Computed values

Within GGA-PBEsol, CuPbY (P6_3mc, #186) is found to have a cell volume per atom of 21.7 Å^3/atom. B substituting for C in SnC2O4 (C2/c) (1 in 12) was studied in PET-OMat-S (machine-learned potential) (remark: doubtful: it includes the strain energy of another functional's geometry), where its energy of substitution equals -0.79 eV. Within HSE, a (110)-cut slab of LiNi2Si (~10 Å thick, outermost Li replaced by Cu) is found to have a calculated bandgap energy of 0.00 eV. Within r2SCAN+rVV10, Co2Cu3NiRu (Fmm2, #42) is found to have an electronic DOS in a window of about ±0.4 eV centered on the Fermi energy of 0.842 states/eV per atom, a spin polarization ratio near the Fermi energy of -37.67 % and a largest atomic spin magnetic moment of 2.024 μB. Within MACE-MPA-0 (machine-learned potential), Al4GaIn3Sb8 (Pm, #6) is found to have a bulk elastic modulus of 46 GPa. The (110) surface of ZrAgZn2 (Fm-3m) (11.3 Å film) was studied in GGA-PBEsol, where its electronic DOS in a window of about ±0.2 eV centered on the Fermi energy equals 0.553 states/eV per atom. Ga_Mn in F7K2Mn2Rb (I4/mmm, #139) (site fraction 1/4) was studied in r2SCAN+rVV10 (remark: not the ground state; doubtful: the run may have ended in a false, metastable or unconverged electronic or spin state), where its energy of substitution equals 2.68 eV. Within GGA-PBEsol, Tl substituting for Al in Sr2Al3Sn (R-3m) (1 in 12) is found to have an electronic DOS in a window of about ±0.4 eV centered on the Fermi energy of 0.423 states/eV per atom. Hf2LiO6Sc (R3, #146) was studied in r²SCAN, where its unit-cell edge length a equals 5.337 angstrom and its c-axis length equals 14.32 angstrom. Within HSE06+D3(BJ), TaNbMo2S8 (Pmm2) is found to have an electronic DOS in a window of about ±0.4 eV centered on the Fermi energy of 0.254 states/eV per atom. The (10-10) surface of Mn5Rh (P-62m) (11.3 Å film) was studied in DFT-LDA (remark: doubtful: it includes the strain energy of another functional's geometry), where its surface formation energy equals 3.79 J/m2. Sc_Lu in B2Ir3Lu (P6/mmm, #191) (site fraction 1/6) was studied in GGA-PBEsol, where its energy of substitution equals 0.26 eV. Within r²SCAN, the (100) surface of U2Ru2Sn (P4/mbm) (3.7 Å film) is found to have a surface formation energy of 1.75 J/m2. O substituting for S (3-fold site) in SnGe4S2Te3 (Cm) (1 in 6) was studied in r²SCAN (remark: doubtful: the cells may differ in a second way, such as a distortion that only some of them made, so their differences needn't come from the stated change), where its energy of substitution equals -1.66 eV. Within r²SCAN, the (11-20) surface plane of Au2PtSc4Zn (R-3m, #166) (d_slab = 4.7 Å) is found to have an electronic DOS in a window of about ±0.2 eV centered on the Fermi energy of 0.906 states/eV per atom. Within PET-OMAD-S (machine-learned potential), Ga2InZr2 (P4/mbm, #127) is found to have a Voigt–Reuss–Hill shear modulus of 55.99 GPa, an E_VRH of 142.2 GPa, a C11 of 159.6 GPa, a C12 of 79.74 GPa, a C13 of 79.89 GPa and a C33 of 132.7 GPa.